DFT results

With HSE, we obtain for the Nb3Rh7 (100) surface (#12) (6.9 Å film) a work function of 3.9 eV.
With optPBE-vdW, we obtain for the MoTa3 (100) surface (#51) (4.6 Å film) a work function of 4.7 eV.
With HSE, we obtain for the Ag3Au2Zn6 (100) surface (#12) (6.2 Å film) a work function of 4.3 eV.
With GGA-PBEsol, we obtain for a (001) slab of AuBi (about 12 Å thick, with Ag for the outermost Au) a work function of 4.4 eV.
With GGA-PBEsol, we obtain for the AlNbRhRu (110) surface (#99) (4.2 Å film) a work function of 4.6 eV.
Calculations on the Hf5Ru4V (110) surface (#123) (6.8 Å film) with GGA-PBEsol (remark: doubtful) yield a work function of 4.4 eV.
With GGA-PBEsol, we obtain for the (010) surface of VPd5 (Cmmm) (22.8 Å film) a work function of 4.8 eV.
Calculations on the (10-10) surface of La2Pd6Al (P-3m1) (19.8 Å film) with r2SCAN+SOC yield a work function of 3.2 eV.
With HSE, we obtain for the YZnZr2 (110) surface (#99) (4.6 Å film) a work function of 3.6 eV.
Calculations on the AlMg3Y3Zn2 (10-10) surface (#189) (6.6 Å film) with r2SCAN+SOC yield a work function of 3.2 eV.
With HISS+SOC, we obtain for the Mo3Nb2Ti (010) surface (#38) (9.1 Å film) a work function of 4.8 eV.
Calculations on the Cu2GeHgS2Se2 (110) surface (#42) (14.0 Å film) with GGA-PBEsol yield a work function of 4.9 eV.
Calculations on the GeLaPPd (100) surface (#129) (6.2 Å film) with GGA-PBEsol yield a work function of 3.7 eV.
With r²SCAN, we obtain for the hexagonal close-packed Sn (10-10) surface (11.7 Å film) a work function of 4.2 eV. As measured, Sn (β, I41/amd) has a work function of 4.5 eV (outgassed surface, photoelectric threshold).
With r²SCAN, we obtain for the Ni4Ru (001) surface (#71) (18.6 Å film) a work function of 4.2 eV.
With vdW-DF2, we obtain for the (100) surface of RuIr2Co (I4/mmm) (7.5 Å film) (remark: doubtful) a work function of 5.6 eV.